When CH3C(CH)CHC(CH3)CH2O* dissociation to CH3C(C)CHC(CH3)CH2O* + H* at the (0001) surface of ruthenium is calculated with rev-vdW-DF2, the C-H distance in the transition state (breaking bond) is 1.57 Å, the magnitude of the transition state's imaginary frequency (rigid slab) is 796 cm-1, the net Bader charge on the adsorbate in the transition state is -1.12 e and the zero-point correction to the forward barrier is -0.10 eV. When the etch step (*N)SiF3 + HCl(g) → *NH + SiClF3(g) (HCl breaking the last Si-N back bond; once the site has reacted with 2 HF) on amorphous Si3N4 with 4.3 NH2 and 4.3 NH per nm² (at the Si that starts bonded to F at 1.58, F at 1.58, F at 1.58 and N at 1.67 Å, whose 1.67 Å bond breaks, 1.16 nm² cell) is calculated with rev-vdW-DF2//r2SCAN+rVV10 (remark: r2SCAN+rVV10 missed its lab check on barriers; its edge-sharing tetrahedra may be unusually reactive; one patch of a glass that a learned potential made; one site of one small amorphous model; the surface is metastable, as it has a lower form), the activation barrier (from the adsorbed state) is 0.63 eV, the transition-state energy (relative to the separated reactants) is 0.36 eV, the reverse barrier (from the adsorbed products) is 0.28 eV and the overall barrier (largest rise from any state to a later one, desorption included) is 0.66 eV. When the Ru_Si substitutional defect at the Σ11 (113) symmetric [1-10]-tilt grain boundary in fluorite CoSi2 (area per solute atom of 0.94 nm²) is calculated with DFT (PBEsol) (remark: not checked against measurements; the solute relaxes over 1 Å off that site), the segregation energy from a substitutional site in bulk CoSi2 (negative if bound) (most stable site) is -1.18 eV. When Pt (Fm-3m) (in shear on (111) along [-1-12], other stresses relaxed) is calculated with RPBE (remark: sensitive to the electronic smearing), the true shear stress (at 1.4% shear strain) is 0.65 GPa and the true shear stress (at 3.5% shear strain) is 1.67 GPa.